Simulation summary

oxygen vacancy with incorporated fluorine near the interface between amorphous HfO₂ and the amorphous SiO₂ beneath it, 5.5 Å deep in a-SiO₂, measured from interface 1
functional: HISS
remark: one site in one model; shallow levels aren't counted
thermodynamically stable charge state with E_F at the valence band maximum of amorphous HfO₂: 1 e
q(E_F = E_CBM), a-HfO₂: -1 e

Al_Hf point defect close to the interface of amorphous HfO₂ on amorphous Al₂O₃, 5.5 Å from interface 2 in a-HfO₂, coordinated by 6 O
functional: TASK
remark: one site in one model; shallow levels aren't counted
thermodynamically stable charge state with E_F at the valence band maximum of amorphous HfO₂: 1 e
q(E_F = E_CBM), a-HfO₂: -1 e